Si(001)-(2×1) slab with the remaining surface sites passivated by hydrogen, band of the scissor of NH2 bonded to Ge (one mode per cell) at the reacting site after the step NH3(g) → NH2* + H* (at the two atoms of one dimer (bare Ge and bare Ge)), 2.4 nm² surface cell; r2SCAN+rVV10 (remark: not checked against measurements; this method's intensities are noisy on Si and Ge, and weak ones by twofold or more; the product may have lower forms); infrared intensity per cell for polarization perpendicular to the surface 3.7 km/mol
α-cristobalite SiO₂(101) slab bearing 4.9 single silanols (≡Si-OH) per square nanometer of surface, band of the skeletal bend at CH bonded to two C and Hf (mixed with the bend of CH bonded to two C and Hf; skeletal bend at Hf bonded to five C, two N and O; the higher in wavenumber of 2 such; 2 modes per cell) at the reacting site after the step O-H* + HfCp(NMe2)3 → O-Hf(C5H5)(NMe2)2* + HNMe2, 1.6 nm² surface cell; r2SCAN+rVV10 (remark: not checked against measurements; the product may have lower forms); infrared intensity per cell for polarization perpendicular to the surface 0.6 km/mol